First-principles data

DFT (r2SCAN) predicts that MgFe2Rh3 in P4/mmm has an interband ε2 (0.5 eV) of 11, an interband ε2 (0.75 eV) of 17, an interband ε2 (1 eV) of 25, an interband ε2 (1.25 eV) of 29, an interband ε2 (1.5 eV) of 29 and an interband ε2 (2 eV) of 33.
DFT (r2SCAN) predicts that Mg4Ag2Zn in R-3m has an interband ε2 (3 eV) of 4.4 and an interband ε2 (5 eV) of 1.5.
DFT (r2SCAN) predicts that Sc3Cu2In3 in P-62m has an interband ε2 (3 eV) of 11 and an interband ε2 (5 eV) of 7.8.
DFT (r2SCAN) predicts that InZrTe in P4/nmm has an interband ε2 (3 eV) of 17 and an interband ε2 (5 eV) of 9.4.
DFT (r2SCAN) gives Cr4RuPd in F-43m an interband ε2 (0.5 eV) of 119, an interband ε2 (0.75 eV) of 120, an interband ε2 (1 eV) of 78, an interband ε2 (1.25 eV) of 39, an interband ε2 (1.5 eV) of 44 and an interband ε2 (2 eV) of 48.
DFT (r2SCAN) gives Ti2IrPt5 in Pbam an interband ε2 (0.5 eV) of 34, an interband ε2 (0.75 eV) of 43, an interband ε2 (1 eV) of 42, an interband ε2 (1.25 eV) of 32, an interband ε2 (1.5 eV) of 28 and an interband ε2 (2 eV) of 41.
DFT (r2SCAN) gives Sc3Cu2Ag3 in P-62m an interband ε2 (0.5 eV) of 79, an interband ε2 (0.75 eV) of 62, an interband ε2 (1 eV) of 46, an interband ε2 (1.25 eV) of 23, an interband ε2 (1.5 eV) of 14 and an interband ε2 (2 eV) of 17.
DFT (r2SCAN) gives GdAuPb in F-43m an interband ε2 (0.5 eV) of 9.3, an interband ε2 (0.75 eV) of 12, an interband ε2 (1 eV) of 13, an interband ε2 (1.25 eV) of 28, an interband ε2 (1.5 eV) of 29 and an interband ε2 (2 eV) of 26.
DFT (r2SCAN) gives Sc5ZrRh6 in Cmmm an interband ε2 (0.5 eV) of 56, an interband ε2 (0.75 eV) of 36, an interband ε2 (1 eV) of 30, an interband ε2 (1.25 eV) of 23, an interband ε2 (1.5 eV) of 17 and an interband ε2 (2 eV) of 11.
DFT (r2SCAN) gives Sm2RuGe2 in C2/m an interband ε2 (0.5 eV) of 31, an interband ε2 (0.75 eV) of 32, an interband ε2 (1 eV) of 25, an interband ε2 (1.25 eV) of 21, an interband ε2 (1.5 eV) of 19 and an interband ε2 (2 eV) of 15.
DFT (r2SCAN) gives Zr3S in I-4 an interband ε2 (3 eV) of 15 and an interband ε2 (5 eV) of 7.7.
DFT (r2SCAN) predicts that Ni5Pt2Cu in I4/mmm has an interband ε2 (3 eV) of 11 and an interband ε2 (5 eV) of 5.6.